First-principles data

Formula; Space group; Case; Theory; Remark; Energy of substitution [eV]
intermetallic Au₄Hf₂ZrSn₄; Fmm2; bismuth substitutional on tin (site 1 of 2), 1 of 12 replaced; PET-MAD-S 1.6 (machine-learned potential); -; 0.72
alpha-AgGaO2; R-3m; Ge substituting for O, 1 in 14; PBEsol; -; 6.32
lithium chloride (LiCl₂); P1̄; magnesium substitutional on lithium, 1 of 8 replaced; LDA; doubtful: it includes the strain energy of another functional's geometry; -0.40
In₃AsSb₂; P1; germanium substitutional on indium (next to 3 As, 2 In and 1 Sb), 1 of 18 replaced; HSE06; doubtful: it includes the strain energy of another functional's geometry; 0.56
ZnMoO₄ (zinc molybdate); P2/c; selenium substitutional on molybdenum, 1 of 4 replaced; PBEsol; -; 6.01
intermetallic Pd₅Sn; C2/m; indium substitutional on palladium (site 3 of 3), 1 of 30 replaced; r²SCAN+SOC; doubtful: it includes the strain energy of another functional's geometry; -0.62
scandium bismuth ruthenium oxide (ScBiRu₂O₆); R3; aluminum substitutional on scandium, 1 of 4 replaced; BEEF-vdW; doubtful: it includes the strain energy of another functional's geometry; 2.08
calcium tin oxide (Ca₉Sn₃O₂); P3̄m1; strontium substitutional on calcium (14-fold site), 1 of 18 replaced; r²SCAN; -; 0.26
strontium palladium phosphide (SrPdP); P2₁3; cobalt substitutional on palladium, 1 of 8 replaced; HSE06; -; 1.47
intermetallic Co₂Al₅; P6₃/mmc; germanium substitutional on aluminum (next to 10 Al and 3 Co), 1 of 20 replaced; LDA; doubtful: it includes the strain energy of another functional's geometry; 0.76
Hf₄Se₇Te; P3m1; arsenic substitutional on selenium (site 6 of 7), 1 of 21 replaced; N12; doubtful: it includes the strain energy of another functional's geometry; 1.98
L12 VRh₃; -; iron substitutional on vanadium, 1 of 8 replaced; SevenNet-l3i5 (machine-learned potential); -; 1.28